Simulation summary

Compound & Space group & Functional & Remark & Energy of mixing from Sn3Ge3N8 and Si3Ge3N8 in the P-6 structure [meV/atom] \\
\hline
Sn2SiGe3N8 & Pm & r2SCAN+rVV10 & doubtful: it includes the strain energy of another functional's geometry & 55.62 \\